Formula & Symmetry & Case & Functional & Remark & Result \\
\hline
amorphous Al2O3 with 7.2 OH per nm² & - & C atom (bonded to O and 2 C) of intact adsorbed acetone, coverage 0.90 per nm² & r2SCAN+rVV10 & one small patch, and a learned potential made the glass; the surface is metastable, as it has a lower form & C–O bond length 1.24 angstrom; smallest bond length d(C–C) 1.48 angstrom; C-C bond length (max) 1.49 angstrom; height along the surface normal, measured from the adsorbate-free slab's topmost heavy atom 1.0 angstrom \\
HfO₂ on Si(001) with an interfacial SiO₂ layer & - & interstitial H (charge +1; 0.9 Å into the Si from the Si/SiO2 interface at the channel's upper face; nearest its centre are H at 0.0 Å, Si at 1.6 Å and Si at 1.6 Å) in a stack & PBEsol on HSE06 geometries & atoms' shifts narrowly missed their lab check; one small model of the interface & initial-state Si 2p BE shift due to the defect for the atom with the lower of 2 distinct values 4.0 Å from its center 0.34 eV; initial-state Si 2p BE shift due to the defect for the atom with the higher of 2 distinct values 4.0 Å from its center 0.40 eV \\
insertion reaction RhCl(CO)₂ + SiH₂ → Rh(SiH₂Cl)(CO)₂ in the gas phase & - & - & ωB97X-D3(BJ) & the bond is only partly broken in the product & interatomic distance of the former Rh–Cl bond in the product 2.46 angstrom; Rh–Cl Mayer bond order in the product (broken bond) 0.35; product Rh-Si bond length (bond formed by the reaction) 2.28 angstrom; Mayer bond order (MBO) of the newly formed Rh–Si bond in the product 0.84; product Si-Cl bond length (bond formed by the reaction) 2.16 angstrom; Mayer bond order (MBO) of the newly formed Si–Cl bond in the product 0.89 \\
organosilicate glass (SiCOH) with one methyl group to each Si (modelled as Si22C22O33H66) & - & reaction Si-CH3 + HCl → Si-Cl + CH4 of one molecule with one Si-CH3 bond, at one 1.85 Å bond picked for a low product, with the attacked Si bonded to 2 O and 2 C, and the leaving C to 3 H and 1 Si at angles of 110°, 111° and 112° to the bond, before the molecule comes & r2SCAN+rVV10 & the glass is a bond-switching model & attacked-Si Bader charge 3.05 e; Bader charge of the leaving carbon -0.74 e \\
alpha-beryllium oxide & - & titanium on the beryllium site & DD-RSH-CAM & - & nearest-neighbour distance dNN of Ti (neighbour: O), charge +2 1.78 angstrom; Δr(Ti) from the lattice site, q = +2 0.13 angstrom; nearest-neighbour distance dNN of Ti (neighbour: O), charge +1 1.83 angstrom; Δr(Ti) from the lattice site, q = +1 0.21 angstrom; nearest-neighbour distance dNN of Ti (neighbour: O), charge 0 1.95 angstrom; Δr(Ti) from the lattice site, q = 0 0.14 angstrom \\
single O atom adsorbed on Ru(0001) & - & - & transition-state theory on PBEsol with r2SCAN+rVV10's prefactor & the same calculation in r2SCAN+rVV10 missed its lab check on barriers & hop frequency per pathway in the easiest direction at 25 °C 7.1 s⁻¹; hop frequency per pathway in the easiest direction at 100 °C 2000 s⁻¹; hop frequency per pathway in the easiest direction at 250 °C 1.2e+06 s⁻¹; hop frequency per pathway in the easiest direction at 400 °C 4.3e+07 s⁻¹ \\
Si(100)-(2×1) slab with one NH₂ at the same end of every dimer in a row and one H at the opposite end & - & Hf atom (in C9H24HfN3; bonded to 3 N, and to 2 N of the surface) of the adsorbed product of the step N-H* + Hf(NEtMe)4 → N-Hf(NEtMe)3* + HNEtMe, areal coverage of 0.85 per square nanometer & r2SCAN ΔSCF on r2SCAN+rVV10 geometries & not checked against measurements; the product may have lower forms; less sure for a transition metal in a compound & initial-state part of the Hf 4f7/2 shift (relative to Hf bonded to 4 N in gaseous Hf(NEtMe)4) 0.26 eV \\
W(110) (clean surface) & - & reaction [C4H7O]* + MoOCl4 → Cl* + [C4H7O]MoOCl3* at a full inhibitor layer of butanal (bound by butanal → C4H7O* + ½ H2; 4.0 per nm²), lateral cell area 1.48 nm², under 10 Pa of gas & transition-state theory on optB88-vdW//r2SCAN+rVV10 & not checked against measurements; from a constrained structure, not a true saddle; the adsorbed precursor is ionized, so this holds only at about one per cell; the top may be a constrained point on the way into the layer; with estimated vibrations & Ea(from adsorbed state, 400 °C) in the Arrhenius rate law 0.36 eV; log10 k_fwd (k_fwd in s⁻¹, adsorbed reactant) at 400 °C 9.5; log10 of the gross forward rate per site in s⁻¹ at 400 °C, not corrected for the reverse reaction 4.1 \\
SiMe3(NHSiMe3) adsorbed on amorphous SiO2 with 4.1 OH per nm² & - & adsorbed as the whole molecule, 0.69 per square nanometre & r2SCAN+rVV10 & this method missed its lab check; one small patch, and a learned potential made the glass; the surface is metastable, as it has a lower form & ΔE_ads (negative means binding) -1.00 eV \\
TiO₂ (anatase, 8 f.u. cell, 4 Te in place of Ti) & - & stress-free P1 structure, one SQS configuration, indexed on the ideal anatase cell with a ≤ b & r2SCAN+rVV10 & not checked against measurements; the anatase cell is partly reconstructed; functionals give different forms of the anatase cell & unit-cell dimension a 3.632 angstrom; b-axis lattice constant 3.938 angstrom; cell length c 11.572 angstrom; volume per formula unit 40.89 Å^3; maximum deviation from 90° of the angles between lattice vectors 7.9 ° \\
amorphous 4:1:1 indium-gallium-zinc oxide & - & In atom (bonded to 6 O; to 5 O without the defect; 3.98 Å from the defect) at an O vacancy holding two H (charge 0; as two H on metals; the missing O was bonded to 4 In; nearest metals In at 2.2 Å, In at 2.2 Å, In at 2.2 Å, In at 2.3 Å and In at 3.7 Å) & HSE06 on r2SCAN geometries & such values missed their lab check, which had only other elements; a learned potential made the glass; includes a lasting rearrangement of the glass & QCC C_Q for In-115 -190 MHz \\
InGaZnO₄ in the amorphous phase & - & O atom (of a hydroxyl; neighbours Ga at 1.92 Å (which has 4 O), In at 2.22 Å (6 O); H at 0.975 Å; 0.97 Å from the defect) at interstitial H (charge -1; as a hydroxyl; nearest metals Ga at 2.4 Å, Zn at 2.7 Å, In at 2.7 Å, Ga at 2.9 Å and Ga at 3.0 Å) & r²SCAN & such values missed their lab check; a learned potential made the glass; metals trap two of the electrons, and in HSE06 such forms are almost never as stable as charge +1; includes a lasting rearrangement of the glass; the sign means little, as η is near 1 & ¹⁷O quadrupolar coupling constant C_Q -5.71 MHz; η (EFG) 0.88 \\
reaction Al(EtCp)I* → AlI* + (EtCp)* on Al/Ir-terminated IrAl(110) & - & - & harmonic transition-state theory on optB88-vdW//rev-vdW-DF2 & the same calculation in rev-vdW-DF2 missed its lab check on barriers & log10 of the rate constant of the forward reaction in s⁻¹ at 200 °C 11.2; log10 of the rate constant of the forward reaction in s⁻¹ at 300 °C 11.6; log10 of the rate constant of the forward reaction in s⁻¹ at 400 °C 11.9; common logarithm of the rate constant of the back reaction in s⁻¹ per site, at 300 °C and unit coverages 10.9 \\
dissociation of adsorbed SiI₂CH₃ into SiICH₃* and I* on Si-terminated NbSi₂(101̄2) & - & - & r2SCAN+rVV10//rev-vdW-DF2 & not checked against measurements & reaction energy with each species adsorbed separately -0.67 eV \\
bare Mo(110) slab & - & Cl atom (in Cl4Mo; bonded to Mo, and to 3 Mo of the surface; one of 2 alike) of the adsorbed product of the step MoCl5 → MoCl4* + Cl*, areal coverage of 0.89 per square nanometer & RPBE ΔSCF on r2SCAN+rVV10 geometries & its lab check passed, but had no case like this; the product may have lower forms & chlorine 2p3/2 electron binding energy below the Fermi level after calibration against a single experimental peak 199.46 eV \\
aqueous-phase Y–O bond breaking by the HF₂⁻ anion in yttrium silicate modeled by the Y(OH)₂(H₂O)-OSi(OH)₃ cluster & - & with 3 extra explicit water molecules and 1 M etchant, route where the new group first attaches to the metal & B3LYP-D4/C-PCM & this method missed its lab check; the metal has fewer neighbors than in many solids, so may react far more easily than its film; the metal may hold too few waters; ωB97M-V's barriers on metals are below measured ones; forms with a further bridge, which can be much lower, were left out & Gibbs energy change at 25 °C on going from the structure at the foot of the ωB97M-V barrier to the one at its top 40.5 kJ/mol \\
clean Ge-terminated Si(001)-(2×1) & - & reaction Si (adatom) + Ge (top layer) → Si (top layer) + Ge (adatom) (an adatom's exchange into the top layer), periodic surface cell, 2.36 nm² & r2SCAN+rVV10 & not checked against measurements & energy change of the reaction -0.02 eV; reaction energy for forming the product at the most favourable site found -0.28 eV \\
porous OSG low-k dielectric (SiCOH) with Si:CH3 = 3:2 (represented by Si₂₇C₁₈O₄₅H₅₄) & - & reaction Si-O + HCl → Si-Cl + H-O of one molecule with one Si-O bond, at the TS for cleavage of one typical Si–O bond (length 1.61 Å, Si–O–Si angle 149°, Si center bound to 4 O, departing O to 2 Si) & r2SCAN+rVV10 & the glass is a bond-switching model & attacked-Si Bader charge 3.19 e; Bader charge of the leaving oxygen -1.54 e; Bader charge q of the Cl from the incoming molecule -0.71 e; net atomic charge of the transferred H from Bader analysis 0.65 e \\
amorphous Si₄₆N₃₂C₂₆H₂₈ (SiCN:H, [H] = 21 at.%) & - & one H2 molecule & transition-state theory on r2SCAN+rVV10 & not checked against measurements; the glass is a bond-switching model; for the intact gas, which may also react with the glass; uncertain by an order of magnitude or more; a real film may be far more permeable & median log10 gas permeability over 5 cells (mol·m⁻¹·s⁻¹·Pa⁻¹, dilute limit, 25 °C) -29.6; median log10 gas permeability over 5 cells (mol·m⁻¹·s⁻¹·Pa⁻¹, dilute limit, 200 °C) -23.6; median log10 gas permeability over 5 cells (mol·m⁻¹·s⁻¹·Pa⁻¹, dilute limit, 400 °C) -20.5 \\
one Bi atom on free-standing graphene with a divacancy & - & - & rev-vdW-DF2 on r2SCAN+rVV10 geometries & not checked against measurements; leaving the opening costs more & through-sheet diffusion barrier from where the atom lands 2.55 eV \\
the reaction NH3* → NH2* + H* on Si-terminated CoSi2(111) & - & - & r2SCAN+rVV10//rev-vdW-DF2 & the same calculation in rev-vdW-DF2 missed its lab check; a stray imaginary mode, so a lower structure may lie near & intrinsic activation energy of the surface step, from the adsorbed reactant 1.00 eV; transition-state energy referenced to the vapor-phase reactant -0.08 eV \\
Si(NH₂)₂(OH)-OSiH₃ + F⁻ reaction in water (Si–O cleavage, silicon oxynitride cluster model) & - & associative pathway, 3 additional explicit waters, etchant concentration 1 mol/L & ωB97M-V/SMD//B3LYP-D4 & this method missed its lab check & Gibbs free energy of the reactant complex relative to the separated reactants at 25 °C 26.1 kJ/mol; first transition-state free energy referenced to the reactants at infinite separation (silicon–fluorine bond formation, 25 °C) 56.4 kJ/mol; ΔG(separated reactants → intermediate adduct) at 25 °C 29.3 kJ/mol; Gibbs free energy of TS2 (Si–O bond cleavage) relative to the separated reactants at 25 °C 67.7 kJ/mol; ΔGPC relative to isolated reactants (T = 25 °C) 15.4 kJ/mol \\
MoF3 adsorbed on Mo/Si-terminated tetragonal MoSi2(110) & - & - & rev-vdW-DF2 & - & shortest Mo–Si bond length between adsorbate and surface 2.38 angstrom; shortest Mo-Mo bond length at the adsorbate/surface interface 2.94 angstrom; shortest F–Mo bond length between adsorbate and surface 2.15 angstrom; longest Mo–F bond in the adsorbed species 2.04 angstrom \\
tetragonal Al₄Ca & I4/mmm & vacant calcium site & RPBE & the same calculation in r2SCAN missed its lab check on diffusion in compounds & effective defect formation energy in the stoichiometric compound at 300 °C 0.46 eV \\